DFT results

rev-vdW-DF2 predicts that SiC(CH3)(NCH3)2 adsorbed on Ni/Si-terminated NiSi(010) (axes b < a < c) (remark: the surface itself rearranges; a pose that displaces a surface atom is lower) has a C-Si bond length within the adsorbate of 1.99 Å.